First-principles data

AlCdSbTe in R3m, point defect As_Te, 1 in 7 / r2SCAN / lattice constant a 4.441 angstrom / c-axis lattice parameter 22.11 angstrom / average nearest-neighbor distance at the 4-coordinate dopant site 2.542 angstrom / change in cell volume per atom -1.609 %